Calculations on InCu3O2 (R-3m) with DFT (LDA) yield an electronic DOS in a window of about ±0.2 eV centered on the Fermi energy of 0.071 states/eV per atom.

With DFT-PBEsol, we obtain for the (100) face of orthorhombic WTa (Cmmm, orthorhombic) (11.2 Å slab) a specific surface energy of 3.8 J/m^2.

With DFT (LDA), we obtain for Nb2WMo2 (R-3m) (remark: doubtful: it includes the strain energy of another functional's geometry) a ΔHf of -0.1 eV/atom.

Calculations on a neutral vacancy on the Ni sublattice (V_Ni) in cubic Ni2CuO4 (Fd-3m, cubic) (supercell size: 28 atoms) with DFT-PBEsol yield an average nearest-neighbor outward relaxation at the defect site of 0.142 Å and a largest host-atom relaxation distance of 0.208 Å.

Calculations on orthorhombic NiIrTi2Si2 (Pmn2_1, orthorhombic) with MACE-MPA-0 (machine-learned potential) yield a Voigt–Reuss–Hill shear modulus of 81.41 GPa, an isotropic Young's modulus in the Voigt–Reuss–Hill (VRH) scheme of 212.1 GPa, a polycrystalline Poisson's ratio ν (Hill average) of 0.303, a longitudinal wave speed cL in a polycrystal of 6.022 km/s, a transverse elastic wave velocity in the polycrystal of 3.204 km/s and a Debye temperature from elastic constants of 441.6 K.

With MACE-MPA-0 (machine-learned potential), we obtain for cubic ordered PbSe0.25S0.75 (Pm-3m, cubic) (remark: doubtful: the cell and its end members may not have kept one structure) an excess enthalpy over a mechanical mixture of Fm-3m PbS and Fm-3m PbSe of 6.198 meV per atom.

With DFT (LDA), we obtain for trigonal Ti12Si12C23As (P3m1, trigonal) a computed largest Eg near the Fermi energy of 0.840 eV and a computed electronic gap between occupied and empty levels of 0.000 eV.

With DFT-PBE, we obtain for a neutral vacancy on the Zn sublattice (V_Zn) (12-fold site) in cubic Zn13Sr (Fm-3c, cubic) (supercell size: 28 atoms) an electronic DOS in a window of about ±0.4 eV centered on the Fermi energy of 0.186 states/eV per atom.